Calculated properties

CaMo6S8 in R-3
functional: r2SCAN+rVV10
DOS within ~0.4 eV of EF: 0.516 states/eV per atom

Mo₃NbC₂N₂ in P6̄m2
functional: mBEEF
DOS within ~0.4 eV of EF: 0.253 states/eV per atom

Pt5AgSi in P4/mmm
functional: DFT-LDA
DOS within ~0.4 eV of EF: 0.736 states/eV per atom

Al4Ti3C6 in R-3m, O substituting for C (next to 3 Al and 3 Ti), 16.7% O
functional: DFT-LDA
remark: doubtful: the average over energy may be far from the value at the Fermi level itself, and can even change the other way
DOS within ~0.4 eV of EF: 0.308 states/eV per atom

Ni₂NbSi₂ in I4/mmm, cobalt at the nickel position, 1/10 substitution
functional: r2SCAN meta-GGA
DOS within ~0.4 eV of EF: 0.477 states/eV per atom
spin polarization near the Fermi level: -8.70 %
net spin magnetisation per cell: 2.38 Bohr magnetons
maximum local spin moment: 1.057 Bohr magnetons

In₃PtBa in P4/nmm, neutral platinum monovacancy, 30-atom simulation cell
functional: DFT (PBEsol)
DOS within ~0.4 eV of EF: 0.509 states/eV per atom

Al₄Cu₅ in I4/mmm, palladium at the copper position (next to 4 Al and 8 Cu), 1/15 substitution
functional: DFT (PBEsol)
DOS within ~0.4 eV of EF: 0.270 states/eV per atom

ZnAuY₂ in P4/mmm, palladium at the gold position, 1/8 substitution
functional: r2SCAN meta-GGA
DOS within ~0.4 eV of EF: 0.598 states/eV per atom

MoP in P3m1
functional: DFT-LDA
DOS within ~0.4 eV of EF: 0.418 states/eV per atom

Nb in Im-3m, Cr substituting for Nb, 1 in 32
functional: AM05
DOS within ~0.4 eV of EF: 1.400 states/eV per atom

Ru₆Mn₃Cr₂Nb in C2/m
functional: BEEF-vdW
DOS within ~0.4 eV of EF: 0.935 states/eV per atom
spin polarization near the Fermi level: 60.60 %
maximum local spin moment: 3.160 Bohr magnetons

Cu₃CaS₃ in R3̄, neutral sulfur monovacancy, 28-atom simulation cell
functional: r2SCAN meta-GGA
DOS within ~0.4 eV of EF: 0.461 states/eV per atom

GaPd₅Y in P4/mmm
functional: MS-B86bl
DOS within ~0.4 eV of EF: 0.490 states/eV per atom

Ga₃Zn₄CuY₂ in P4̄m2
functional: HISS
DOS within ~0.4 eV of EF: 0.261 states/eV per atom

SnNi₂BaSb in P4/nmm, magnesium at the tin position, 25% Mg doping
functional: rev-vdW-DF2
DOS within ~0.4 eV of EF: 0.791 states/eV per atom

In₃CuAu₆ in R3̄, gallium at the gold position (next to 5 Au, 1 Cu and 5 In), 1/24 substitution
functional: HSE06 hybrid DFT
DOS within ~0.4 eV of EF: 0.262 states/eV per atom